crystal & symmetry & system & functional & remark & result \\
\hline
LaCuIn₂(110) & Cmcm & film thickness 8.3 Å & r²SCAN+SOC & - & density of states within about 0.2 eV of the Fermi energy 0.738 states/eV per atom \\
IrCoCuAl(110) & F4̄3m & film thickness 4.1 Å & HSE03 & - & density of states within about 0.2 eV of the Fermi energy 0.378 states/eV per atom; spin polarization near the Fermi level -7.44 %; maximum site-projected spin moment 2.003 μ_B \\
CaCu2Si & P63/mmc & (10-10) surface, 7.0 Å film & DFT (PBEsol) & doubtful & density of states within about 0.2 eV of the Fermi energy 0.291 states/eV per atom \\
Au₃CuIn & - & (100)-oriented film, film thickness ~8 Å, plane indexed on the ordered lattice & r2SCAN meta-GGA & - & density of states within about 0.2 eV of the Fermi energy 0.356 states/eV per atom \\
Ti₃In(111) & Pm3̄m & film thickness 11.9 Å & PBEsol+SOC & - & density of states within about 0.2 eV of the Fermi energy 1.588 states/eV per atom \\
DyNi₂Ge₂ & I4/mmm & - & DFT (PBEsol) & - & density of states within about 0.2 eV of the Fermi energy 1.726 states/eV per atom; spin polarization near the Fermi level -61.67 %; maximum site-projected spin moment 4.739 μ_B \\
Sc3Ru2Pt & P4/mmm & - & HSE06 hybrid DFT & - & density of states within about 0.2 eV of the Fermi energy 0.364 states/eV per atom \\
Ba5Mg4In4 & C2/m & (101) surface, 9.4 Å film & r²SCAN+SOC & doubtful: the cells may differ in a second way, such as a distortion that only some of them made, so their differences needn't come from the stated change & density of states within about 0.2 eV of the Fermi energy 0.592 states/eV per atom \\
Zr4AlC2Sb & P-6m2 & - & DFT (PBEsol) & - & density of states within about 0.2 eV of the Fermi energy 0.365 states/eV per atom; Hill-averaged shear modulus GH 85.18 GPa; Hill Young's modulus EH 211.6 GPa; c11 237.3 GPa; c12 80.39 GPa; c13 88.51 GPa \\
PtV2S6 & C2/m & - & r²SCAN+D3(BJ) & - & density of states within about 0.2 eV of the Fermi energy 0.177 states/eV per atom \\
Sc3Ru3BP2 & P-62m & (10-10) surface, 22.6 Å film & r2SCAN meta-GGA & - & density of states within about 0.2 eV of the Fermi energy 0.319 states/eV per atom \\
La₄RhIn(001) & C2/c & film thickness 5.6 Å & HSE06 hybrid DFT & - & density of states within about 0.2 eV of the Fermi energy 0.849 states/eV per atom \\